[r²SCAN] ordered Sc0.1Al0.9N (10-11) (space group P3m1, #156) (remark: may be polar): surface energy σ = 2.46 J/m2
[r²SCAN+U+rVV10] MoVCuO6 (01-1) (space group P-1, #2): surface energy σ = 0.51 J/m2
[r²SCAN] OsV (100) (space group Pm-3m, #221): surface energy σ = 3.09 J/m2
[r²SCAN] BaTi3O7 (space group C2/m), (31-1) surface: surface energy σ = 0.85 J/m2
[r²SCAN] Ru6WTi7 (3-2-12) (space group R-3, #148): surface energy σ = 2.82 J/m2
[r²SCAN] Rb16B8O21 (-111) (space group P1, #1) (remark: may be polar): surface energy σ = 0.44 J/m2
[r²SCAN] Ba2TlSbO6 (111) (space group C2/m, #12): surface energy σ = 1.01 J/m2
[r²SCAN] MgOHBr (01-11) (space group P3m1, #156) (remark: may be polar): surface energy σ = 0.24 J/m2
[r²SCAN] AuMgEr (11-20) (space group P-62m, #189): surface energy σ = 1.13 J/m2
[r²SCAN] AlCu3Ho3Si2 (140) (space group Amm2, #38): surface energy σ = 1.52 J/m2
[r²SCAN+rVV10] TaCu2LiTe4 (001) (space group P-42m, #111): surface energy σ = 0.34 J/m2
[r²SCAN] double perovskite NbInBa2O6 (100): surface energy σ = 1.15 J/m2